Simulation summary

LAK on r²SCAN geometries gives a Ga atom (bonded to 4 O; 3.97 Å from the defect) at interstitial H (charge -1; as a hydroxyl; nearest metals Zn at 2.3 Å, Zn at 2.5 Å, Zn at 2.6 Å, Zn at 2.6 Å and Ga at 2.8 Å) in amorphous Ga-Zn-O with Ga:Zn = 1:1 (remark: such values missed their lab check; a learned potential made the glass; metals trap two of the electrons) a ⁷¹Ga quadrupolar coupling constant C_Q of -8.3 MHz. ωB97M-V/C-PCM//B3LYP-D4 gives the aqueous cleavage of the Si-C bond of Si(OH)2F-CH2SiH3 (a cluster model of SiC or SiCO) by water (helped by ethylenediamine) (3 extra explicit H2O, [etchant] = 1 M, associative pathway) (remark: this method missed its lab check) a Gibbs free energy of the reactant complex relative to the separated reactants at 25 °C of 2.9 kJ mol⁻¹, a free energy of activation from the separated reactants to the first transition state at 25 °C (Si–O bond formation with 2 hydrogen transfers) of 39.8 kJ mol⁻¹, a G(adduct intermediate) − G(separated reactants) at 25 °C of 29.7 kJ mol⁻¹, a TS2 free energy relative to the reactants at infinite separation (Si-C breaking, transfer of 2 H, T = 25 °C) of 124.8 kJ mol⁻¹ and a ΔG<sub>PC</sub> relative to isolated reactants (T = 25 °C) of -76.6 kJ mol⁻¹. r²SCAN+rVV10 predicts that a surface Mo atom (bonded to 10 Mo, and to 2 C and O of the adsorbate; 0.2 Å above the adsorbate-free surface's top heavy atom) beside the adsorbed product of the step CCTBA → CO* + C11H10Co2O5* (CCTBA dissociates at its Co-C bond) on adsorbate-free Mo(110) (adsorbed at an areal density of 0.89/nm²) (remark: the product may have lower forms) has a minimum bond distance r<sub>min</sub>(Mo–Mo) of 2.63 angstrom, a d<sub>max</sub>(Mo–Mo) of 3.31 angstrom, a shortest Mo–C bond length to the adsorbate of 2.19 angstrom, a d<sub>max</sub>(Mo–C) to the adsorbate of 2.21 angstrom and a r(Mo_surf–O_ads) of 2.35 angstrom. HSE06 ΔSCF on r²SCAN+rVV10 geometries gives an I atom (bonded to Hf, and to Hf of the surface; I-Hf 2.95 Å, I-surface Hf 3.03 Å) of intact adsorbed HfI4 on bare monoclinic HfO2(-111) (coverage 0.76 per nm²) (remark: not checked against measurements) an I 3d5/2 binding energy shift relative to I bonded to Hf in gas-phase HfI<sub>4</sub> of -1.76 eV.